Simulation summary

r2SCAN+rVV10 with HSE06 band edges run on bilayer with SnSe on top of GeBi2Te4 (remark: unreliable, as it has next to no gap; this method failed a lab check: barrier for holes) finished: valence band offset Ev(GeBi2Te4) − Ev(SnSe) = -0.562 eV
r2SCAN+rVV10 with HSE06 band edges run on bilayer with PbO on top of GaS (remark: this method failed a lab check: barrier for holes) finished: valence band offset Ev(GaS) − Ev(PbO) = -1.46 eV
r2SCAN+rVV10 with HSE06 band edges run on bilayer with WTeS on top of ZrSe2 (remark: this method failed a lab check: barrier for holes) finished: valence band offset Ev(ZrSe2) − Ev(WTeS) = 0.0604 eV
r2SCAN+rVV10 with HSE06 band edges run on InOBr on PtTeSe (remark: this method failed a lab check: barrier for holes) finished: valence band offset Ev(PtTeSe) − Ev(InOBr) = 2.27 eV
r2SCAN+rVV10 with HSE06 band edges run on bilayer with PtSTe on top of MoxW1−xSe2 (x = 0.25) (remark: this method failed a lab check: barrier for holes) finished: valence band offset Ev(Mo0.25W0.75Se2) − Ev(PtSTe) = -0.318 eV
r2SCAN+rVV10 with HSE06 band edges run on bilayer with MoS2 on top of MoxW1−xS2 (x = 0.25) (remark: this method failed a lab check: barrier for holes) finished: valence band offset Ev(Mo0.25W0.75S2) − Ev(MoS2) = 0.284 eV
r2SCAN+rVV10 with HSE06 band edges run on GeSe on WSe2 (remark: this method failed a lab check: barrier for holes) finished: valence band offset Ev(WSe2) − Ev(GeSe) = -0.281 eV
r2SCAN+rVV10 with HSE06 band edges run on bilayer with MoTe2 on top of In2Se3-up (remark: unreliable, as it has next to no gap; this method failed a lab check: barrier for holes) finished: valence band offset Ev(In2Se3-up) − Ev(MoTe2) = -1.29 eV
r2SCAN+rVV10 with HSE06 band edges run on bilayer with SrFI on top of SiH (remark: this method failed a lab check: barrier for holes) finished: valence band offset Ev(SiH) − Ev(SrFI) = 1.65 eV
r2SCAN+rVV10 with HSE06 band edges run on MoSSe on PtSeTe (remark: this method failed a lab check: barrier for holes) finished: valence band offset Ev(PtSeTe) − Ev(MoSSe) = 0.711 eV
r2SCAN+rVV10 with HSE06 band edges run on bilayer with WSeTe on top of PtTe2 (remark: this method failed a lab check: barrier for holes) finished: valence band offset Ev(PtTe2) − Ev(WSeTe) = 0.202 eV
r2SCAN+rVV10 with HSE06 band edges run on Sb2Te3 on ZrSeS (remark: this method failed a lab check: barrier for holes) finished: valence band offset Ev(ZrSeS) − Ev(Sb2Te3) = -0.935 eV
r2SCAN+rVV10 with HSE06 band edges run on SnS2 on ZrNCl (remark: this method failed a lab check: barrier for holes) finished: valence band offset Ev(ZrNCl) − Ev(SnS2) = -0.00552 eV
r2SCAN+rVV10 with HSE06 band edges run on bilayer with MoxW1−xS2 (x = 0.25) on top of PtSTe (remark: this method failed a lab check: barrier for holes) finished: valence band offset Ev(PtSTe) − Ev(Mo0.25W0.75S2) = 0.924 eV
r2SCAN+rVV10 with HSE06 band edges run on bilayer with SnO on top of WTe2 (remark: this method failed a lab check: barrier for holes) finished: valence band offset Ev(WTe2) − Ev(SnO) = 1.40 eV
r2SCAN+rVV10 with HSE06 band edges run on bilayer with MoTeSe on top of PtSeTe (remark: this method failed a lab check: barrier for holes) finished: valence band offset Ev(PtSeTe) − Ev(MoTeSe) = 0.849 eV